Calculated properties

Compound, Symmetry, Functional, Remark, Result
Au5Pd4Sc, P-1, DFT (PBEsol), without LO-TO splitting, highest-frequency Γ mode without LO–TO splitting 224 cm^-1
Pd6Sn2Si, P-62m, vdW-DF-cx, doubtful: it includes the strain energy of another functional's geometry, formation energy -0.60 eV/atom